Simulation summary

## step IrCl(CO)₃* + Zn* → Ir(CO)₃* + ZnCl* on Ir(111) with a preadsorbed Zn coverage of 15.5 nm⁻², lateral cell area: 1.03 nm²
RPBE//rev-vdW-DF2 results
remark: it may split as it lands; the barrier may be too low, as DFT didn't follow the whole path; DFT didn't follow the whole path; the top lies below the separated reactants or products
reaction barrier referenced to the separately adsorbed reactants: -0.64 eV